DFT results

[r2SCAN] NbMn2Co3 (space group Cmmm): magnetization = 1.54 T, DOS spin polarization at E_F = 66 %
[r2SCAN+U+rVV10] Cs4NaCr3Br12 (space group Im-3m): magnetization = 0.21 T, DOS spin polarization at E_F = 100 %
[r2SCAN] La2NiIr4Ga3 (space group P-4m2): magnetization = 0.064 T, DOS spin polarization at E_F = -25 %
[r2SCAN+U] Rb2HgPu3O12 (space group P-1): magnetization = 0.074 T
[r2SCAN] Li3Pu3TaS8 (space group R-3m): magnetization = 0.57 T, DOS spin polarization at E_F = 100 %
[r2SCAN+rVV10] C12H8Eu2N4O14 (space group C2/c): magnetization = 0.31 T
[r2SCAN+U] Cs3Pu2Cl9 (space group R-3c): magnetization = 0.25 T
[r2SCAN] KNaPa2S5 (space group I4/mcm): magnetization = 0.11 T, DOS spin polarization at E_F = 99 %
[r2SCAN] Ca2CuF6 (space group Cmce): magnetization = 0.10 T
[r2SCAN] Ti6MnGe2 (space group P-62m): magnetization = 0.23 T, DOS spin polarization at E_F = 33 %
[r2SCAN+rVV10] Na2CuPuCl8 (space group P-1): magnetization = 0.11 T
[r2SCAN] TiCo3H (space group Pm-3m): magnetization = 0.45 T, DOS spin polarization at E_F = -90 %